Simulation summary

According to VASP (PBEsol), Mg-doped CuAlO2 (10^16 cm⁻³) grown at 1100 °C with an anion share of 1 and a Cu share of 0.5 has a log10 of the number of compensating elementary charges per cm³ of 16.72 and a thermodynamic supersaturation of -1.83 eV.

At the VASP (PBEsol with hybrid band edges) level, a crystal of ZnTe grown at anion share 0.5 and a temperature of 600 °C, with arsenic doping of 10^16.9 per cm³ (remark: an upper limit) shows a log10 of the number of compensating elementary charges per cm³ of 12.

According to VASP (PBEsol with hybrid band edges), WS2 with 17% WSe2, doped with 10^20.49 cm⁻³ Nb, grown at 1000 °C with anion share 0.9 (remark: an upper limit) has a log10 of the number of compensating elementary charges per cm³ of 12.

At the VASP (PBEsol) level, WS2 with 5% MoS2, doped with 10^20.46 cm⁻³ Nb, grown at 900 °C with anion share 0.7 (remark: an upper limit) shows a log10 of the number of compensating elementary charges per cm³ of 12.

According to VASP (PBEsol with hybrid band edges), germanium containing 10^20.05 gallium atoms per cm³ and grown at 750 °C has a log10 of the number of compensating elementary charges per cm³ of 12.85.

At the HSE (33% exact exchange) defect energies in mass action level, ZnTe, doped with 10^17 cm⁻³ P, grown at 700 °C with anion share 0.5 (remark: an upper limit) shows a log10 of the number of compensating elementary charges per cm³ of 12.

According to VASP (PBEsol with hybrid band edges), a crystal of WS2 grown at anion share 0.85 and a temperature of 1100 °C, with niobium doping of 10^20.43 per cm³ (remark: an upper limit) has a log10 of the number of compensating elementary charges per cm³ of 12.

According to our DFT code (r²SCAN), 675 °C-annealed WS2 with a MoS2 content of 25% and niobium doping of 10^20.62 cm⁻³ (growth conditions: 800 °C, anion share 1, 10^−4 bar hydrogen) (remark: hydrogen from H2 or its compound with the anion, whichever gives it the lower chemical potential; an upper limit) has a log10 of the number of compensating elementary charges per cm³ of 12.